Simulation summary

Q: What does optB88-vdW//r²SCAN+rVV10 give for the reaction O-H* + MoF6 → O-MoF5* + HF at a full inhibitor layer of (dimethylamino)trimethylsilane (bound by SiMe3(NMe2) + H* → SiC3H9* + C2H7N; 2.8 per nm²), less one molecule per cell, on non-crystalline SiO2 with 4.1 surface OH groups per square nanometer (1.45 nm² of surface per supercell) (remark: not checked against measurements; one patch of a glass that a learned potential made; the slab has a lower form)?
A: The transition-state level, with the zero of energy at the separated reactants is 0.60 eV, the activation barrier from the adsorbed state is 1.12 eV, the reaction energy from the separated reactants to the adsorbed products is -0.23 eV and the reaction energy between isolated reactants and isolated products is 0.10 eV.

Task: estimate the rev-vdW-DF2//r²SCAN+rVV10 result for the reaction O-H* + MoO2Cl2 → O-MoO2Cl* + HCl at a full inhibitor layer of ethanol (bound by EtOH + OH* → C2H5O* + H2O; 5.4 per nm²), less one molecule per cell, on non-crystalline Al2O3 with 7.2 surface OH groups per square nanometer (1.11 nm² of surface per supercell) (remark: not checked against measurements; one patch of a glass that a learned potential made; the slab has a lower form).
Answer: transition-state level, with the zero of energy at the separated reactants -0.15 eV, activation barrier from the adsorbed state 0.67 eV, reaction energy from the separated reactants to the adsorbed products -0.18 eV and reaction energy between isolated reactants and isolated products -0.17 eV

Q: What does rev-vdW-DF2//r²SCAN+rVV10 give for the reaction RuCp2 → C10H9Ru* + H* (by C-H scission, on the surface's metal atoms; RuCp2 = bis(cyclopentadienyl)ruthenium) at a full inhibitor layer of butanethiol (bound by BuSH → C4H9S* + ½ H2; 5.6 per nm²) on clean TiN (100) facet (1.78 nm² of surface per supercell) (remark: not checked against measurements; from a constrained structure, not a true saddle; the inhibitors move aside, over an unknown barrier; the reference layer relaxed to a lower form)?
A: The transition-state level, with the zero of energy at the separated reactants is 5.69 eV, the activation barrier from the adsorbed state is 6.08 eV and the change in transition-state energy on inhibition, inhibited minus uninhibited, most favourable site on each surface is 4.85 eV.

Task: estimate the optB88-vdW//r²SCAN+rVV10 result for the reaction Hf(NMe2)4 → C8H23HfN4* + H* (by C-H scission; Hf(NMe2)4 = tetrakis(dimethylamido)hafnium) at a full inhibitor layer of aniline (bound by aniline → C6H6N* + ½ H2; 2.0 per nm²) on bare W(110) (1.48 nm² cell) (remark: not checked against measurements).
Answer: transition-state level, with the zero of energy at the separated reactants -0.45 eV, change in transition-state energy on inhibition, inhibited minus uninhibited, most favourable site on each surface 2.47 eV and reaction energy from the separated reactants to the adsorbed products -1.29 eV

Q: What does PBE0-D3(BJ) on r²SCAN+rVV10 geometries give for the reaction Si-OH + NH3 → Si-NH2 + H2O of one molecule with one Si-OH bond in amorphous SiO2 with one OH group to six Si (modelled as Si36O75H6) (at one 1.61 Å bond picked for a low transition state, with the attacked Si bonded to 4 O, and the leaving O to 1 H and 1 Si at an angle of 131° to the bond) (remark: barely checked against measurements; the glass is a bond-switching model; other bonds change too; probably about 0.2 eV too low, to judge by coupled cluster on molecules; the highest of 2 saddles)?
A: The ETS (vs. free gas + empty glass) is 0.84 eV and the ΔE‡ relative to the molecule's lowest minimum beside the bond is 1.11 eV.

Task: estimate the rev-vdW-DF2//r²SCAN+rVV10 result for the reaction Ti(NMe2)4 → Ti(NMe2)3* + NMe2* (Ti(NMe2)4 = tetrakis(dimethylamido)titanium) at a full inhibitor layer of acetylacetone (enol) (bound by Hacac → C5H7O2* + ½ H2; 2.5 per nm²) on clean (0001) facet of Ru (1.57 nm² of surface per supercell) (remark: not checked against measurements; from a constrained structure, not a true saddle; the inhibitors move aside, over an unknown barrier).
Answer: transition-state level, with the zero of energy at the separated reactants 1.69 eV, activation barrier from the adsorbed state 2.48 eV and change in transition-state energy on inhibition, inhibited minus uninhibited, most favourable site on each surface 4.00 eV

Q: What does ωB97M-V//r²SCAN+rVV10 give for the reaction O-H* + HfCp2Cl2 → O-Hf(C5H5)2Cl* + HCl (HfCp2Cl2 = dichlorobis(cyclopentadienyl)hafnium) at a full inhibitor layer of butanethiol (bound by BuSH + OH* → C4H9S* + H2O; 3.3 per nm²), less one molecule per cell, on non-crystalline HfO2 with 6.7 surface OH groups per square nanometer (1.19 nm² of surface per supercell) (remark: not checked against measurements; from a constrained structure, not a true saddle; one patch of a glass that a learned potential made)?
A: The transition-state level, with the zero of energy at the separated reactants is -0.90 eV, the activation barrier from the adsorbed state is 0.05 eV and the change in transition-state energy on inhibition, inhibited minus uninhibited, most favourable site on each surface is -0.29 eV.

Task: estimate the rev-vdW-DF2//r²SCAN+rVV10 result for the reaction [C8H17S]* + Ru(tmm)(CO)3 → [C8H17S]Ru(tmm)(CO)2* + CO (Ru(tmm)(CO)3 = tricarbonyl(trimethylenemethane)ruthenium) at a full inhibitor layer of 1-octanethiol (bound by OctSH → C8H17S* + ½ H2; 6.1 per nm²) on clean (111) facet of Cu (1.48 nm² of surface per supercell) (remark: not checked against measurements; from a constrained structure, not a true saddle).
Answer: transition-state level, with the zero of energy at the separated reactants 9.25 eV and activation barrier from the adsorbed state 9.53 eV